Simulation summary

low-density amorphous InGaZnO₄ (5.53 g/cm³), O atom (neighbours Ga at 1.83 Å (which has 4 O), Zn at 1.91 Å (3 O), Zn at 1.91 Å (4 O); 2.93 Å from the defect) at an O vacancy holding two H (charge +1; as two H on metals; the missing O was bonded to 1 Ga and 2 Zn; nearest metals Zn at 1.8 Å, Ga at 2.2 Å, Zn at 2.5 Å, Zn at 3.3 Å and Ga at 3.7 Å) / HSE06 on r2SCAN geometries (remark: a learned potential made the glass; the structure isn't a minimum in HSE06; this form is never the stable one in HSE06) / net s spin on the atom (in its PAW sphere) 0.001 electrons / net p spin on the atom (in its PAW sphere) 0.059 electrons